When the reaction N-SiH2(NHtBu)* + NH3 → N-SiH2(NH2)* + tBuNH2 (co-reactant's ligand exchange; following N-H* + SiH2(NHtBu)2 → N-SiH2(NHtBu)* + tBuNH2; the grafted Si is bonded to one NH of the surface) on β-Si3N4(0001), surface coverage 6.0 NH2 nm⁻² and 6.0 NH nm⁻² (periodic surface cell, 1.50 nm²) is calculated with rev-vdW-DF2//r2SCAN+rVV10 (remark: not checked against measurements), the E_ads before reaction (negative = bound) is -0.35 eV, the reaction energy from separated reactants to separated products is 0.08 eV, the reaction energy excluding product desorption (separated reactants to adsorbed products) is -0.43 eV and the product desorption energy is 0.52 eV.
We ran HSE06-D3(BJ)//r2SCAN+rVV10 on the reaction O-H* + HfCl4 → O-HfCl3* + HCl (first ligand exchange) on hydroxylated monoclinic ZrO2(-111), with 2.3 terminal OH, 2.3 bridging OH and 2.3 H2O per nm² (slab area 1.33 nm² per cell) (remark: not checked against measurements; includes a rearrangement of the surface; other bonds change too) and found that its adsorption energy E_ads of the reactant (negative = exothermic) is -3.07 eV.
When the reaction PH2C(CH3)3(g) → PH2* + C(CH3)3* (dissociative adsorption; the two halves go to the two atoms of one dimer) at whichever two nearby dimer atoms give the lowest path (bare Si and bare Si) on clean Si(001)-2×1 (2.36 nm² cell) is calculated with RPBE//r2SCAN+rVV10 (remark: not checked against measurements), the E_ads before reaction (negative = bound) is -0.85 eV and the reaction energy from separated reactants to product is -1.59 eV.
When the reaction O-SiMe2(NMe2)* + HCOOH → O-SiMe2(O2CH)* + HNMe2 (co-reactant's ligand exchange; following O-H* + SiMe2(NMe2)2 → O-SiMe2(NMe2)* + HNMe2; the grafted Si is bonded to one O of the surface) on α-cristobalite SiO2(101) surface with a single-silanol density of 4.9 nm⁻² (periodic surface cell, 1.63 nm²) is calculated with ωB97M-V//r2SCAN+rVV10 (remark: not checked against measurements), the E_ads before reaction (negative = bound) is -0.28 eV, the reaction energy from separated reactants to separated products is -0.49 eV, the reaction energy excluding product desorption (separated reactants to adsorbed products) is -0.80 eV and the product desorption energy is 0.31 eV.
When the reaction BH3(g) → BH2* + H* (dissociative adsorption) at the two atoms of one dimer (bare Ge and bare Ge) on H/Si(001)-(2×1), H-covered everywhere but the reaction site (periodic surface cell, 2.36 nm²) is calculated with RPBE//r2SCAN+rVV10 (remark: not checked against measurements), the E_ads before reaction (negative = bound) is -1.04 eV and the reaction energy from separated reactants to product is -1.20 eV.
We ran ωB97M-V//r2SCAN+rVV10 on the reaction NH3 → NH2* + H* (dissociative adsorption) on bare Al2O3(0001) (α phase) (periodic surface cell, 1.37 nm²) (remark: not checked against measurements) and found that its E_ads before reaction (negative = bound) is -1.77 eV, its reaction energy from separated reactants to product is -0.91 eV and its energy change from the separated reactants to the product, at the best site located is -1.16 eV.
When the reaction ZnEt2 → ZnEt* + Et* (dissociative adsorption) on Ru(0001) with O adatoms occupying one in four hcp hollows in a (2×2) array (periodic surface cell, 1.01 nm²) is calculated with RPBE//r2SCAN+rVV10 (remark: not checked against measurements; crowded by its periodic images), the E_ads before reaction (negative = bound) is 0.39 eV.
We ran RPBE//r2SCAN+rVV10 on the reaction Ga(C2H5)3(g) → Ga(C2H5)2* + C2H5* (dissociative adsorption; Ga(C2H5)2 goes to the As atom and C2H5 to the Ga atom) at a threefold atom at the trench's edge and the dimer atom that it bears (bare Ga and bare As) on clean GaAs(001) beta2(2x4) (periodic surface cell, 2.55 nm²) (remark: not checked against measurements) and found that its E_ads before reaction (negative = bound) is 0.57 eV and its reaction energy from separated reactants to product is -0.41 eV.